DFT results

Tl in the Cu matrix at +0.7 GPa and a temperature of 425 °C by PBEsol energies in the five-frequency model (remark: positive pressure is hydrostatic tension) → activation energy for solute diffusion 1.75 eV
Zr in the Cu matrix at −1.5 GPa and a temperature of 244 °C by PBEsol energies in the five-frequency model (remark: positive pressure is hydrostatic tension) → activation energy for solute diffusion 1.68 eV
Sn in Cu at 200 °C and +0.8 GPa by PBEsol energies in the five-frequency model (remark: positive pressure is hydrostatic tension) → activation energy for solute diffusion 1.74 eV
Hf in Rh at 770 °C and +0.2 GPa by PBEsol energies in the five-frequency model (remark: positive pressure is hydrostatic tension) → activation energy for solute diffusion 3.85 eV
Zr in Al at 550 °C and +1.5 GPa by PBEsol energies in the five-frequency model (remark: positive pressure is hydrostatic tension) → activation energy for solute diffusion 1.82 eV
Sn in the Rh matrix at −1.3 GPa and a temperature of 750 °C by PBEsol energies in the five-frequency model (remark: positive pressure is hydrostatic tension) → activation energy for solute diffusion 3.81 eV
Sb in the Ag matrix at −1.4 GPa and a temperature of 375 °C by PBEsol energies in the five-frequency model (remark: positive pressure is hydrostatic tension) → activation energy for solute diffusion 1.70 eV